First-principles data

Q: What does a mean-field microkinetic model on r2SCAN+rVV10//rev-vdW-DF2 (worse than guessing on published processes) give for RhSi thermal ALD with sequential Rh(CH₂CHCH₂)₃, SiHCl₃ and H₂ pulses on Si-terminated RhSi(011) (MnP-type cell with b < a < c) (doses: 10 Pa for 2 s then 100 Pa for 10 s then 100 Pa for 10 s, with 5 s purges) (remark: this model missed its lab check; growth from the precursor alone may be false; the precursor already loosens a ligand as it lands; the model has no sink for the precursor's carbon, so any that stays limits growth; a dose's limit may be the assumed depth at some temperatures)?
A: The T_min of the ALD window (scan range 50–400 °C) is 350 °C.

Task: estimate the a collision-limit estimate on ωB97M-V//PBE0-D3(BJ) result for the gas-phase reaction Ca(dmap)2 → Ca(dmap) + dmap (dmap: 1-dimethylamino-2-propoxo) (remark: not checked against measurements).
Answer: log10 of the upper limit to the high-pressure-limit rate constant (s⁻¹) at 200 °C -31.3, log10 of the upper limit to the high-pressure-limit rate constant (s⁻¹) at 300 °C -22.3 and log10 of the upper limit to the high-pressure-limit rate constant (s⁻¹) at 400 °C -15.9

Task: estimate the ωB97X-D3(BJ) result for the transition state of the gas-phase ligand exchange RuCl2(CO)3 + BH3 → RuHCl(CO)3 + BH2Cl (singlet path, step 2 of 2).
Answer: unsigned imaginary frequency νi 221 cm⁻¹ and total Hirshfeld charge of the reactant 1 fragment 0.03 e

Task: estimate the PBEsol on HSE06 geometries result for Al_Ga–v_Ga in wurtzite GaN (space group P6₃mc) (charge -1, spin 1, about C1 symmetry, nucleus: Al with 4 N at 1.80 to 1.92 Å, part of the defect, 3.87 Å from the atom with the most spin) (remark: the isotropic part lacks core polarization).
Answer: isotropic ²⁷Al HFCC -3.05 MHz and ²⁷Al anisotropic hyperfine constant b (A∥ = a + 2b) 0.17 MHz